DFT-r2SCAN run on Co4Pd3Pt2Ni4 (space group Cm) (remark: doubtful: it includes the strain energy of another functional's geometry) finished: formation energy referenced to the I4/m phases of Co4Pt5Ni4 and Co4Pd5Ni4 = 6.420 meV atom⁻¹